the reaction MoO2I2* + H* → MoO2I* + HI* on Mo(110) precovered with 10.7 H per nm², 1.12 nm² cell
functional: harmonic transition-state theory on rev-vdW-DF2
remark: this method missed its lab check on clean surfaces' barriers; it may split as it lands; only an estimate, as no saddle converged; may be too fast, as any rise to the separated fragments isn't counted
log10 of the forward rate constant in s⁻¹ (200 °C, per site at unit coverages): -11.7
log10 of the forward rate constant in s⁻¹ (300 °C, per site at unit coverages): -7.3
log10 of the forward rate constant in s⁻¹ (400 °C, per site at unit coverages): -4.2

AlH(CH3)2Cl* → AlH(CH3)2* + Cl* on Al/Ni-terminated NiAl(110)
functional: harmonic transition-state theory on r2SCAN+rVV10//rev-vdW-DF2
remark: the same calculation in rev-vdW-DF2 missed its lab check on barriers
log10 of the forward rate constant in s⁻¹ (200 °C): 9.5
log10 of the forward rate constant in s⁻¹ (300 °C): 10.0
log10 of the forward rate constant in s⁻¹ (400 °C): 10.5
log10 of the backward rate constant in s⁻¹ (300 °C, per site at unit coverages): 3.7